Calculated properties

Q: What does DFT-r2SCAN give for LiAlB2O5 in C2/c (at 300 K)?
A: The a-axis lattice thermal conductivity of a single 100 nm grain is 2.2 W/mK, the b-axis lattice thermal conductivity of a single 100 nm grain is 2.3 W/mK and the intragranular κ_lat along the c axis (grain size 100 nm) is 2.9 W/mK.

Task: estimate the DFT-r2SCAN result for Sr(N3)2 in Fddd (at 300 K).
Answer: a-axis lattice thermal conductivity of a single 100 nm grain 2.2 W/mK, b-axis lattice thermal conductivity of a single 100 nm grain 2.4 W/mK and intragranular κ_lat along the c axis (grain size 100 nm) 1.5 W/mK

Task: estimate the r2SCAN+U result for Fe2(HPO3)3 in P63/m (at 600 K).
Answer: intragranular κ_lat along the c axis (grain size 100 nm) 3.6 W/mK

Task: estimate the DFT-r2SCAN result for Cu₃GeO₁₀P₂ in P2₁/m (at 300 K).
Answer: a-axis lattice thermal conductivity of a single 100 nm grain 2.4 W/mK, b-axis lattice thermal conductivity of a single 100 nm grain 2.4 W/mK and intragranular κ_lat along the c axis (grain size 100 nm) 1.8 W/mK

Q: What does DFT-r2SCAN give for SrMg₂P₂O₈ in P3̄ (at 300 K)?
A: The a-axis lattice thermal conductivity of a single 100 nm grain is 2.1 W/mK, the b-axis lattice thermal conductivity of a single 100 nm grain is 2.1 W/mK and the intragranular κ_lat along the c axis (grain size 100 nm) is 1.8 W/mK.

Q: What does DFT-r2SCAN give for Ba₂CaPd₃O₆ (barium calcium palladium oxide) in Fmmm (at 300 K)?
A: The a-axis lattice thermal conductivity of a single 100 nm grain is 2.1 W/mK, the b-axis lattice thermal conductivity of a single 100 nm grain is 0.68 W/mK and the intragranular κ_lat along the c axis (grain size 100 nm) is 1.4 W/mK.

Task: estimate the r2SCAN+rVV10 result for YbO₂H₂Cl in Pnma (at 300 K).
Answer: a-axis lattice thermal conductivity of a single 100 nm grain 1.1 W/mK

Q: What does DFT-r2SCAN give for Gd2W4O15 in P21/c (at 300 K)?
A: The a-axis lattice thermal conductivity of a single 100 nm grain is 1.2 W/mK, the b-axis lattice thermal conductivity of a single 100 nm grain is 1.1 W/mK and the intragranular κ_lat along the c axis (grain size 100 nm) is 0.93 W/mK.

Task: estimate the DFT-r2SCAN result for aluminum arsenate (AlAsO₄) in I4̄ (at 300 K).
Answer: a-axis lattice thermal conductivity of a single 100 nm grain 12 W/mK, b-axis lattice thermal conductivity of a single 100 nm grain 12 W/mK and intragranular κ_lat along the c axis (grain size 100 nm) 6.7 W/mK

Q: What does r2SCAN+rVV10 give for C₂H₆N₄O₄PRb in Fdd2 (at 300 K)?
A: The a-axis lattice thermal conductivity of a single 100 nm grain is 1.0 W/mK, the b-axis lattice thermal conductivity of a single 100 nm grain is 1.0 W/mK and the intragranular κ_lat along the c axis (grain size 100 nm) is 0.73 W/mK.

Task: estimate the DFT-r2SCAN result for calcium sulfate (CaSO₄) in P6₄22 (at 600 K).
Answer: intragranular κ_lat along the c axis (grain size 100 nm) 1.9 W/mK

Q: What does DFT-r2SCAN give for strontium magnesium tungstate (Sr₂MgWO₆) in I4/m (at 300 K)?
A: The a-axis lattice thermal conductivity of a single 100 nm grain is 1.8 W/mK, the b-axis lattice thermal conductivity of a single 100 nm grain is 1.8 W/mK and the intragranular κ_lat along the c axis (grain size 100 nm) is 2.2 W/mK.

Q: What does DFT-r2SCAN give for cadmium sulfate (CdSO₄) in Cmcm (at 300 K)?
A: The a-axis lattice thermal conductivity of a single 100 nm grain is 3.2 W/mK, the b-axis lattice thermal conductivity of a single 100 nm grain is 1.4 W/mK and the intragranular κ_lat along the c axis (grain size 100 nm) is 2.1 W/mK.

Q: What does r2SCAN+U give for CoCaSi₄O₁₀ in Ccce (at 300 K)?
A: The a-axis lattice thermal conductivity of a single 100 nm grain is 2.2 W/mK, the b-axis lattice thermal conductivity of a single 100 nm grain is 2.2 W/mK and the intragranular κ_lat along the c axis (grain size 100 nm) is 0.99 W/mK.

Task: estimate the DFT-r2SCAN result for Na₃B₃O₇H₂ in Pnma (at 300 K).
Answer: a-axis lattice thermal conductivity of a single 100 nm grain 2.3 W/mK, b-axis lattice thermal conductivity of a single 100 nm grain 2.0 W/mK and intragranular κ_lat along the c axis (grain size 100 nm) 1.5 W/mK